We ran EAM (force field) on TaTiAl$_{10}$ in R-3 ((11-20)-plane biaxial strain: -1.5%) and found that its volume is 17 Å³ per atom.